First-principles data

Crystal, Case, Theory, Remark, Shift of the vacuum level by the adsorbate (relative to the adsorbate-free surface) [eV]
monoclinic HfO2(-111) hydroxylated to 2.3 bridged and 2.3 terminal OH groups/nm², "intact adsorbed Hf(OtBu)4, adsorption density 0.57 nm⁻²", r2SCAN on r2SCAN+rVV10 geometries, -, -0.67
"bare, unpassivated (110) In0.5Ga0.5As", "intact adsorbed SiMe2(NMe2)2, adsorption density 0.69 nm⁻²", r2SCAN on r2SCAN+rVV10 geometries, the alloy is an ordered stand-in, -0.87
α-cristobalite SiO2(101) with 4.9 OCH3 per nm², "reacted GaMe3 (split into C2H6Ga (on O) and C2H6 (with CH3 from the slab, with no bond to the surface)), coverage 0.61 per nm²", r2SCAN on r2SCAN+rVV10 geometries, other products may be lower, 0.07
hydrogen-passivated Ge(100)-2×1 surface with a single H on every dimer atom, "adsorbed product of the step Ge-H* + ZnEt2 → Ge-ZnEt* + C2H6, adsorption density 0.78 nm⁻²", r2SCAN on r2SCAN+rVV10 geometries, the product may have lower forms, -0.20
bare Si0.5Ge0.5(100) in the p(2×2) buckled-dimer reconstruction, "reacted SiH2Cl2 (split into ClH2Si (on Ge) and Cl (on Si)), adsorption density 0.82 nm⁻²", r2SCAN on r2SCAN+rVV10 geometries, one random arrangement of the alloy; other products may be lower, 0.04
β-Si3N4(10-10) surface with 4.5 NH2 and 4.5 NH groups per nm², "intact adsorbed AlMe2Cl, adsorption density 0.76 nm⁻²", r2SCAN on r2SCAN+rVV10 geometries, -, 0.57
clean wurtzite ZnO(10-10), "reacted HBr (split into Br (on Zn) and H (on O)), adsorption density 0.75 nm⁻²", r2SCAN on r2SCAN+rVV10 geometries, other products may be lower, 0.10
clean diamond(100)-(2×1) surface with symmetric dimers, "reacted Hf(NMe2)4 (split into C8H23HfN4 (on C) and H (on C)), adsorption density 0.99 nm⁻²", r2SCAN on r2SCAN+rVV10 geometries, other products may be lower, -1.22
clean m-ZrO2(-111), "intact adsorbed EtCOOH, adsorption density 0.75 nm⁻²", r2SCAN on r2SCAN+rVV10 geometries, "at best metastable, as a reacted form is lower; a bond of the surface opens", -0.19
hydrogen-passivated Si(100)-2×1 surface with a single H on every dimer atom, "intact adsorbed Ta(NMe2)5, adsorption density 0.85 nm⁻²", r2SCAN on r2SCAN+rVV10 geometries, -, -0.34